bare Si(001)-(2×1) surface with rebonded SB steps, reaction AsH2C(CH3)3(g) → AsHC(CH3)3* + H* (dissociative adsorption) at two neighbouring rebonded atoms at a step's foot (bare Si and bare Si), 4.73 nm² supercell by r2SCAN+rVV10 (remark: the steps were kept buckled, though a level form with spins is lower in some methods) -> zero-point energy correction to the transition-state energy relative to the separated reactants -0.05 eV
Cu2O(100) with 5.6 bridging OH per nm² (a model of copper's native oxide), reaction C4H12NOSi* + H2 → C4H13NOSi + H* at a full inhibitor layer of bis(dimethylamino)dimethylsilane (bound by SiMe2(NMe2)2 + H* → SiC4H12N* + C2H7N; 1.4 per nm²), 1.43 nm² cell by r2SCAN+rVV10 -> zero-point energy correction to the transition-state energy relative to the separated reactants 0.10 eV